Calculated properties

Compound  Symmetry  Method  Calculated min. direct gap [eV]  Mass density [g cm⁻³]  Energy above the convex hull of competing phases [meV atom⁻¹]
monoclinic CsBHBr3  P21/c  HSE06+D3  6.12  3.76  8